Calculated properties

DFT-HSE06 predicts that interstitial Mo in monoclinic ZrO2 in P21/c (with the pure elements as reservoirs) (remark: a lower state may be missing; an unsure finite-size correction; a hybrid suits this metal reservoir poorly; not checked against measurements) has a charge-state +6 formation energy (E_F at the VB maximum) of -9.42 eV. r2SCAN with HSE06 band edges gives interstitial Cr in β-Si3N4 in P63/m (in the growth that favours it most, with chemical potentials relative to the elements of 0 eV for Cr) (remark: a lower state may be missing; an unsure finite-size correction; not checked against measurements) a charge-state +3 formation energy (E_F at the VB maximum) of -1.56 eV and a charge-state -4 formation energy (E_F at the VB maximum) of 26.76 eV. r2SCAN+rVV10 with HSE06 band edges + a hydrogenic model with r2SCAN's band mass gives Na_Zn in zinc telluride (optimal growth conditions for doping, Na at -1.62 eV and Zn at -0.99 eV on a chemical-potential scale where the pure elements are 0) (remark: not checked against measurements) a charge-state 0 formation energy (E_F at the VB maximum) of 1.59 eV. r2SCAN with HSE06 band edges predicts that B_Ga in monoclinic gallium oxide (Wyckoff 4i, first shell of 4 O, mean neighbour distance 1.85 Å, at the chemical-potential limit most favourable to the defect (B: -1.44 eV, Ga: -0.17 eV, zero = pure element)) (remark: not checked against measurements) has a charge-state +2 formation energy (E_F at the VB maximum) of 0.06 eV, a charge-state 0 formation energy (E_F at the VB maximum) of 1.05 eV and a defect formation enthalpy with the Fermi energy at midgap of 1.05 eV. r2SCAN with HSE06 band edges predicts that W_i in o-hafnium oxide in Pca21 (best-case growth conditions for incorporation, μ_W = 0 eV with the elemental standard state as zero) (remark: a lower state may be missing; an unsure finite-size correction; not checked against measurements) has a charge-state +6 formation energy (E_F at the VB maximum) of -8.38 eV, a charge-state +5 formation energy (E_F at the VB maximum) of -6.95 eV and a charge-state +4 formation energy (E_F at the VB maximum) of -4.96 eV. DFT-HSE06 predicts that interstitial P in HfZrO4 in P21 (an ordered alloy, with the pure elements as reservoirs) (remark: a lower state may be missing; the guest may have taken a host atom's site; not checked against measurements) has a charge-state -3 formation energy (E_F at the VB maximum) of 17.88 eV. r2SCAN with HSE06 band edges gives C_Al in Al7N8Sc in Cm (ordered alloy, substitution at a 2a site surrounded by 4 nitrogen atoms on average 1.91 Å away, grown to best favour this substitution, with carbon and aluminum chemical potentials of 0 and -2.23 eV referenced to the pure elements) (remark: the host itself is unstable; the chemical potentials are unsure; not checked against measurements) a charge-state +1 formation energy (E_F at the VB maximum) of 1.71 eV, a charge-state 0 formation energy (E_F at the VB maximum) of 5.18 eV, a charge-state -1 formation energy (E_F at the VB maximum) of 8.43 eV, a charge-state -2 formation energy (E_F at the VB maximum) of 13.35 eV and a defect formation enthalpy with the Fermi energy at midgap of 4.39 eV. r2SCAN with HSE06 band edges gives Sb_Si in disilicon dinitride oxide in Cmc21 (optimal growth conditions for doping, Sb at 0 eV and Si at -1.69 eV on a chemical-potential scale where the pure elements are 0) (remark: not converged with the cell's size; not checked against measurements) a charge-state +1 formation energy (E_F at the VB maximum) of 2.14 eV, a charge-state -1 formation energy (E_F at the VB maximum) of 8.53 eV and a charge-state -2 formation energy (E_F at the VB maximum) of 14.30 eV. r2SCAN with HSE06 band edges predicts that La_Ti in rhombohedral barium titanate (optimal growth conditions for doping, La at -7.53 eV and Ti at -8.9 eV on a chemical-potential scale where the pure elements are 0) (remark: not checked against measurements) has a charge-state +1 formation energy (E_F at the VB maximum) of 3.49 eV, a charge-state -1 formation energy (E_F at the VB maximum) of 3.26 eV and a defect formation enthalpy with the Fermi energy at midgap of 1.28 eV. r2SCAN with HSE06 band edges predicts that Na_Nb in ferroelectric lithium niobate (optimal growth conditions for doping, Na at -2.69 eV and Nb at -7.72 eV on a chemical-potential scale where the pure elements are 0) (remark: not checked against measurements) has a charge-state +3 formation energy (E_F at the VB maximum) of 1.53 eV, a charge-state +1 formation energy (E_F at the VB maximum) of 4.43 eV, a charge-state 0 formation energy (E_F at the VB maximum) of 6.14 eV, a charge-state -1 formation energy (E_F at the VB maximum) of 8.33 eV, a charge-state -2 formation energy (E_F at the VB maximum) of 10.77 eV and a charge-state -4 formation energy (E_F at the VB maximum) of 13.67 eV. r2SCAN with HSE06 band edges predicts that interstitial W in C in Fd-3m (in the growth that favours it most, with chemical potentials relative to the elements of -0.46 eV for W) (remark: a lower state may be missing; not converged with the cell's size; not checked against measurements) has a charge-state +1 formation energy (E_F at the VB maximum) of 20.01 eV, a charge-state 0 formation energy (E_F at the VB maximum) of 21.06 eV, a charge-state -1 formation energy (E_F at the VB maximum) of 25.87 eV, a charge-state -2 formation energy (E_F at the VB maximum) of 31.32 eV and a defect formation enthalpy with the Fermi energy at midgap of 21.06 eV. r2SCAN with HSE06 band edges predicts that Ru_i in GeSi3 in P-4m2 (ordered alloy, under the most favorable growth conditions for the defect, Δμ_Ru = -1.7 eV relative to the elemental phase) (remark: a lower state may be missing; not checked against measurements) has a charge-state +1 formation energy (E_F at the VB maximum) of 3.27 eV, a charge-state 0 formation energy (E_F at the VB maximum) of 3.49 eV, a charge-state -2 formation energy (E_F at the VB maximum) of 5.85 eV and a defect formation enthalpy with the Fermi energy at midgap of 3.49 eV. r2SCAN with HSE06 band edges gives Si_O in ferroelectric lithium tantalate in R3c (optimal growth conditions for doping, Si at -0.76 eV and O at -4.2 eV on a chemical-potential scale where the pure elements are 0) (remark: not checked against measurements) a charge-state +4 formation energy (E_F at the VB maximum) of -11.72 eV, a charge-state +3 formation energy (E_F at the VB maximum) of -7.23 eV, a charge-state +2 formation energy (E_F at the VB maximum) of -3.13 eV, a charge-state +1 formation energy (E_F at the VB maximum) of 1.57 eV, a charge-state 0 formation energy (E_F at the VB maximum) of 6.10 eV and a charge-state -1 formation energy (E_F at the VB maximum) of 10.97 eV. r2SCAN with HSE06 band edges + a polaron self-interaction correction gives Na_Sn in rutile tin dioxide (optimal growth conditions for doping, Na at -2.42 eV and Sn at -3.41 eV on a chemical-potential scale where the pure elements are 0) (remark: not checked against measurements) a charge-state -2 formation energy (E_F at the VB maximum) of 9.54 eV. r2SCAN+rVV10 with HSE06 band edges gives P_Al in aluminum antimonide (optimal growth conditions for doping, P at -0.98 eV and Al at -0.48 eV on a chemical-potential scale where the pure elements are 0) (remark: an unsure finite-size correction; not checked against measurements) a charge-state -4 formation energy (E_F at the VB maximum) of 10.20 eV. r2SCAN+rVV10 with HSE06 band edges predicts that W_In in AlAs4In3 in P-43m (chemically ordered alloy, growth conditions giving the lowest formation energy, Δμ(W) = 0 eV, Δμ(In) = -0.54 eV with respect to elemental W and In) (remark: the defect may not keep this charge in a larger cell; not checked against measurements) has a charge-state +3 formation energy (E_F at the VB maximum) of 2.28 eV.